## MgSnP2 (I-42d), neutral P vacancy, 32-atom cell, from the pure elements
MACE-MPA-0+D3(BJ) (machine-learned potential) results
defect formation energy: 1.38 eV

## InGa3Al2N6 (P3m1), neutral N monovacancy (site 1 of 6), supercell size: 36 atoms, reference: pure elements
DFT (PBE) results
defect formation energy: 3.41 eV

## Ge3SiO8 (Cmmm), neutral O interstitial, supercell size: 24 atoms, reference: pure elements
MACE-MPA-0 (machine-learned potential) results
defect formation energy: 3.94 eV

## SnGeSi2O8 (Cmm2), neutral Si vacancy (site 1 of 2), 24-atom cell, from the pure elements
MACE-MPA-0 (machine-learned potential) results
defect formation energy: 12.61 eV

## SrZn13 (Fm-3c), neutral Zn vacancy (12-fold site), 28-atom cell, Sr-rich
DFT (PBEsol) results
defect formation energy: -0.07 eV

## defect chalcopyrite zinc gallium sulfide, neutral S interstitial, supercell size: 35 atoms, reference: pure elements
DFT (PBEsol) results
defect formation energy: 1.91 eV

## WMoTeSe3 (Cm), neutral O interstitial, 24-atom cell, from the pure elements
DFT (PBEsol) results
remark: doubtful: it includes the strain energy of another functional's geometry
defect formation energy: 0.25 eV

## Fe3CoPtNi (P3m1), neutral Co on the Fe site (next to 3 Co, 6 Fe, 3 Ni and 2 Pt), supercell size: 36 atoms, reference: pure elements
DFT-LDA results
defect formation energy: -0.07 eV

## Ti2CN (R-3m), neutral C on the N site, supercell size: 28 atoms, reference: pure elements
MACE-MPA-0 (machine-learned potential) results
defect formation energy: 1.87 eV

## W2S3Te (P3m1), neutral W monovacancy (next to 3 S and 3 Te), supercell size: 24 atoms, reference: pure elements
PBE+D3(BJ) results
defect formation energy: 3.32 eV

## TaMoS3Se (P3m1), neutral Ta monovacancy, supercell size: 24 atoms, reference: pure elements
DFT (r2SCAN) results
remark: doubtful: it includes the strain energy of another functional's geometry
defect formation energy: 4.12 eV

## LiAgTa2Te6 (C2/m), neutral Te vacancy (next to 2 Li, 3 Ta and 7 Te), 30-atom cell, from the pure elements
DFT (PBE) results
remark: doubtful: it includes the strain energy of another functional's geometry
defect formation energy: 1.45 eV

## SrPd2AsP (I4mm), neutral Sr interstitial, 25-atom cell, from the pure elements
vdW-DF-cx results
remark: doubtful: it includes the strain energy of another functional's geometry
defect formation energy: 2.94 eV

## Sn3SiGe4 (P3m1), neutral Ge monovacancy (site 2 of 4), supercell size: 32 atoms, reference: pure elements
DFT-LDA results
remark: doubtful: it includes the strain energy of another functional's geometry
defect formation energy: 1.88 eV

## Si (R-3m), neutral Si vacancy, under +1% of biaxial strain in the (111) plane, 32-atom cell, from the pure elements
DFT (PBEsol) results
defect formation energy: 3.79 eV
observed: Si (Fd-3m): vacancy formation energy = 3.6 eV (error 0.2 eV)

## GeBiSbTe4, neutral Ge monovacancy in a sheet, supercell size: 28 atoms, reference: pure elements
DFT-LDA results
defect formation energy: 1.45 eV

## Ta2NbWAl12 (Pmmm), neutral Al monovacancy (site 6 of 6), supercell size: 32 atoms, reference: pure elements
DFT (PBEsol) results
defect formation energy: 2.11 eV

## TaNbO5 (P2_1/m), neutral O monovacancy (site 3 of 4), supercell size: 28 atoms, reference: pure elements
MACE-MPA-0 (machine-learned potential) results
remark: doubtful
defect formation energy: 5.35 eV

## PtCuAsS2 (Cmc2_1), neutral S monovacancy (next to 1 As, 2 Cu and 1 Pt), supercell size: 30 atoms, reference: pure elements
PET-OMat-S (machine-learned potential) results
defect formation energy: 1.62 eV

## InB5Al2N8 (I-4m2), neutral Al on the B site (4-fold site), supercell size: 32 atoms, reference: pure elements
TPSS results
remark: doubtful: it includes the strain energy of another functional's geometry
defect formation energy: -1.41 eV

## GeSi15 (Cm), neutral Si monovacancy (site 3 of 15), 48-atom supercell, Si-rich conditions
DFT (r2SCAN) results
remark: doubtful
defect formation energy: 3.99 eV

## GaBP2 (R3m), neutral P-on-Ga antisite, 28-atom cell, from the pure elements
SevenNet-l3i5 (machine-learned potential) results
defect formation energy: -0.20 eV

## CrZn3As2Cl2 (Cmm2), neutral As vacancy, 32-atom cell, from the pure elements
DFT (PBEsol) results
defect formation energy: 1.61 eV

## MgZnO2 (Cmmm), neutral Mg monovacancy, supercell size: 32 atoms, reference: pure elements
DFT (PBE) results
defect formation energy: 7.99 eV

## SrHfSb2 (R-3m), neutral Sb vacancy, 28-atom cell, from the pure elements
MACE-MPA-0 (machine-learned potential) results
defect formation energy: 2.65 eV

## InGa2P3 (I-4m2), neutral In monovacancy, supercell size: 30 atoms, reference: pure elements
DFT-LDA results
remark: doubtful: it includes the strain energy of another functional's geometry
defect formation energy: 3.99 eV

## W2Mo2Se7Te (P3m1), neutral Se monovacancy (site 5 of 7), supercell size: 36 atoms, reference: pure elements
DFT-LDA results
remark: doubtful: it includes the strain energy of another functional's geometry
defect formation energy: 3.38 eV

## PdSeS (P2_1/c), neutral S monovacancy, supercell size: 24 atoms, reference: pure elements
DFT (PBE) results
remark: doubtful: it relaxed to a cell whose proportions differ from the given one's by over 8%
defect formation energy: 2.21 eV

## CsW3O9 (P6/mmm), neutral O monovacancy (4-fold site), supercell size: 26 atoms, reference: pure elements
DFT (PBE) results
remark: doubtful: it includes the strain energy of another functional's geometry
defect formation energy: 4.99 eV

## InGa3Se2S2 (P3m1), neutral Se monovacancy (site 2 of 2), supercell size: 32 atoms, reference: pure elements
DFT-LDA results
remark: doubtful: it includes the strain energy of another functional's geometry
defect formation energy: 3.03 eV

## A15 trichromium silicide, neutral Si on the Cr site, 32-atom supercell, Si-rich conditions
MACE-MPA-0 (machine-learned potential) results
defect formation energy: 0.19 eV

## Ge4SSeTe2 (Pm), neutral Ge monovacancy (next to 1 Se and 2 Te), supercell size: 32 atoms, reference: pure elements
PET-OMat-S (machine-learned potential) results
remark: doubtful: it includes the strain energy of another functional's geometry
defect formation energy: 0.68 eV